Computed values

[r2SCAN with HSE06's shift] amorphous Zr61Al23Hf16 oxide (remark: a learned potential made the glass): computed Tauc gap = 5.208 eV, n(633 nm) = 2.086
[r2SCAN with HSE06's shift] melt-quenched amorphous BSiPOx (B:Si:P = 39:36:25) (remark: a learned potential made the glass): computed Tauc gap = 7.754 eV, n(633 nm) = 1.496